Computed values

CsLuCdTe3 in Cmcm; AMSET (on r2SCAN's bands); electron drift mobility in the PV cell: 16.7 cm²/Vs; hole mobility (μ_h) of the cell's absorber: 22.5 cm²/Vs
W2Cr in Cmcm; r²SCAN; shear modulus G: 146 GPa; E: 377 GPa